Calculated properties

* Zr3Ge2Sb4 [Pmm2]: r2SCAN formation energy -0.65 eV per atom